Calculated properties

Task: estimate the MS-PBEl result for ScRuGa in Imma, no. 74 (remark: doubtful: it includes the strain energy of another functional's geometry).
Answer: heat of formation -0.62 eV per atom

Q: What does PET-OMAD-S (machine-learned potential) give for HfZrGe₂Se₈ in I4̄, no. 82?
A: The incompressibility is 81 GPa.

Task: estimate the r2SCAN+rVV10 result for Cs₂BiSbS₄ in R3m, no. 160 (2/2 superlattice) (remark: doubtful: it includes the strain energy of another functional's geometry).
Answer: heat of formation -0.89 eV per atom

Task: estimate the DFT (PBEsol) result for Na₂ZnFeF₆ in Amm2, no. 38 (2/2 superlattice).
Answer: largest on-site spin moment 3.551 μB

Task: estimate the SOGGA11-X result for CuHg2BS4 in I-4.
Answer: strong-absorption onset (α = 10 μm⁻¹) 3.670 eV, reflectance R at λ = 589 nm 20.33 %, n at 589 nm 2.643, imaginary part of the refractive index at 589 nm 0.000, n at 193 nm 2.627 and imaginary part of the refractive index at 193 nm 1.001

Q: What does r2SCAN+D3(BJ) give for WNbSe₄ in P6̄m2, no. 187?
A: The heat of formation is -0.78 eV per atom.

Q: What does PET-OMat-S (machine-learned potential) give for ZrTiCo4 in F-43m?
A: The incompressibility is 151 GPa.

Task: estimate the mBEEF result for a freestanding sheet of lutetium oxybromide (two monolayers in the same orientation, bromine above lutetium).
Answer: theoretical minimum direct band gap 4.908 eV